At the r2SCAN level, Er on Zn's site in ZnInGaO4 [R3m] (ordered model, charge +1) shows a displacement of Er from the lattice site of 0.02 Å.
At the r2SCAN level, an Er-for-Zn substitution in zincite (zinc(II) oxide) (q = +1) shows a displacement of Er from the lattice site of 0.09 Å.